Calculated properties

| formula | symmetry | case | theory | result |
|---|---|---|---|---|
| full-Heusler Ba2HgSn | - | - | hybrid DFT (HSE06) | theoretical minimum direct energy gap 0.48 eV |
| Co2 K2 O5 | Aea2 | - | r2SCAN+U | largest atom-resolved magnetic moment 2.81 Bohr magnetons; J_s 0.00 T; energy by which FM order is favored over the best competing order -403 meV per magnetic atom |
| KZn3InO5 | R3m | - | DFT (r2SCAN) | V/N 12.9 A^3/atom |
| Cs2VAs2 | Ibam | - | r2SCAN+rVV10 | theoretical density 4.40 g/cm3; cohesive energy per atom 3.20 eV atom⁻¹ |
| As1 Na1 V1 | P4/nmm | - | DFT (r2SCAN) | theoretical density 4.27 g/cm3; E_compound − E_competing phases 9 meV/atom; cohesive energy per atom 3.45 eV atom⁻¹; DOS at E_F 0.02 per eV per atom |
| C1 O4 Sr2 | Pnma | - | DFT (r2SCAN) | V/N 12.0 A^3/atom |
| rhombohedral FeF3 | R-3c | transition: Néel | r2SCAN+U disordered spins | Néel temperature in the mean-field approximation from disordered local moments 529 K |
| In1 K1 Sn2 | Cmcm | - | hybrid DFT (HSE06) | theoretical energy band gap 0.00 eV |